Crystal & Theory & Remark & Reaction energy relative to isolated adsorbed species, without coadsorbate interactions [eV] \\
\hline
surface reaction Al(N(CH₃)₂)Br(ads) → AlBr(ads) + N(CH₃)₂(ads) on aluminum-terminated Al₃Ti(110) & optB88-vdW//rev-vdW-DF2 & this method puts whole depositions too far uphill & 0.46 \\